HSE06 gives Si on Hf's site near the interface of monoclinic HfO2(001) on amorphous SiO2 (d = 0.4 Å from interface 2 into the monoclinic HfO2 layer, site with 7 O nearest neighbours) (remark: one site in one model) a total spin moment in charge state 0 of 0.00 Bohr magnetons, a nearest-neighbour distance of the Si atom (Si–O), q = 0 of 1.606 Å and a net atomic charge on the Si atom from IAO population analysis, charge state 0 of 1.78 e.
HSE06 predicts that an O vacancy with added H near the interface of SiO2 on Si0.75Ge0.25(001) strained to Si (0.4 Å into the amorphous SiO2 from interface 1) (remark: one site in one model; its rebonding leaves an atom further out short of a bond) has a total spin moment in charge state -1 of 0.00 Bohr magnetons, a nearest-neighbour distance of the H atom (H–Si), q = -1 of 1.475 Å and a net atomic charge on the H atom from IAO population analysis, charge state -1 of -0.13 e.
HSE06 predicts that an N vacancy near the interface of SiO2 on the polar faces of Al0.25Ga0.75N (5.8 Å into the Al0.25Ga0.75N from interface 2 (N-face (000-1) Al0.25Ga0.75N against SiO2), site bonded to 2 Al + 2 Ga) (remark: one site in one model) has a total spin moment in charge state +3 of 0.00 Bohr magnetons and a closest Ga–Ga distance across the vacancy at charge +3 of 3.81 Å.
HSE06 predicts that zinc interstitial near the heterointerface of an amorphous HfO2 film on amorphous In3GaZn2O8 (2.7 Å into the amorphous In3GaZn2O8 from interface 2, bonded to 4 O at charge +2) (remark: one site in one model; the defect moves or rebonds away from this site) has a total spin moment in charge state +2 of 0.00 Bohr magnetons, a nearest-neighbour distance of the Zn atom (Zn–O), q = +2 of 1.916 Å and a net atomic charge on the Zn atom from IAO population analysis, charge state +2 of 1.50 e.